Computed values

1. In4NAs3 (Amm2, orthorhombic): SevenNet-0 (machine-learned potential) (remark: without LO-TO splitting) highest-frequency Γ mode without LO–TO splitting 390 cm^-1
2. Ti2CoAl3 (R-3m), at 2 GPa: EAM (force field) (remark: doubtful: it relaxed to a cell whose proportions differ from the given one's by over 8%; without LO-TO splitting) highest-frequency Γ mode without LO–TO splitting 452 cm^-1